Computed values

amorphous Ru45Mo30N25, melt-quenched by PBEsol (remark: a learned potential made the glass) → typical distance from N to the nearest atom of the same element 2.74 Å, N-to-closest-Mo separation (typ.) 2.02 Å, N-to-closest-Ru separation (typ.) 2.01 Å, typical distance from Mo to the nearest atom of the same element 2.76 Å, Mo-to-closest-Ru separation (typ.) 2.59 Å, typical distance from Ru to the nearest atom of the same element 2.56 Å